Benchmark for Sc2Fe3Si (P63/mmc)

### Lattice constant c
| source | value | notes |
|---|---|---|
| PBE | 7.877 Å | calculated |
| r2SCAN | 8.06 Å | calculated |
| PBEsol | 7.791 Å | calculated |
| expt. | 8.079 Å | Mg2Cu3Si type, X-ray diffraction |

### Lattice constant a
| source | value | notes |
|---|---|---|
| PBEsol | 4.905 Å | calculated |
| r2SCAN | 5.002 Å | calculated |
| PBE | 4.986 Å | calculated |
| expt. | 4.962 Å | Mg2Cu3Si type, X-ray diffraction |